Q: What does r²SCAN give for Ca2Cu3Si (R-3m)?
A: The unscreened Drude plasma energy is 4.96 eV, the minimum unscreened plasma energy over polarizations is 4.40 eV, the energy of the lowest-lying plasmon is 13.41 eV, the −ε1/ε2 at 633 nm is 1.2, the solar absorptance of an opaque sample is 29 % and the VLT (10 nm film) is 40 %.

Q: What does r²SCAN give for FeCo2Sn3 (Pmma)?
A: The shortest Co–Sn bond length is 2.59 Å and the shortest Fe–Co bond length is 2.60 Å.

Task: estimate the r²SCAN result for MgRuSi (P4/nmm).
Answer: Vzz at the Mg nucleus -1.65 ×10²¹ V/m², ηQ(Mg) 0.00, magnitude of e²qQ/h at the Mg site 7.93 MHz, highest zero-field quadrupole resonance frequency of the Mg nuclei 2.38 MHz, Vzz at the Ru nucleus 8.71 ×10²¹ V/m² and ηQ(Ru) 0.00

Q: What does r2SCAN+rVV10 give for AgInI4 (I-4)?
A: The shortest In–I bond length is 2.74 Å and the shortest Ag–I bond length is 2.82 Å.

Task: estimate the r²SCAN result for Ca2MgPd2Ga5 (P4/mbm).
Answer: interband contribution to ε2 at 0.5 eV 81, interband contribution to ε2 at 0.75 eV 64, interband contribution to ε2 at 1 eV 45, interband contribution to ε2 at 1.25 eV 35, interband contribution to ε2 at 1.5 eV 29 and interband contribution to ε2 at 2 eV 20

Q: What does r2SCAN+SOC give for C2H4Cl2Pt (P-1)?
A: The VB spin splitting is 0.00 meV, the α (VB spin splitting) is 0.00 eV Å, the spin splitting ΔCB is 0.00 meV and the spin-splitting coefficient αCB is 0.00 eV Å.

Task: estimate the r²SCAN result for Sb2O5 (C2/c).
Answer: C44 158 GPa, C55 68.0 GPa, C66 82.9 GPa, C15 5.4 GPa, C25 -15.5 GPa and C35 -24.3 GPa

Q: What does HSE give for Fr2KCrF6 (Fm-3m)?
A: The maximum magnitude of the atomic-sphere moment μ(Cr) is 2.45 μB.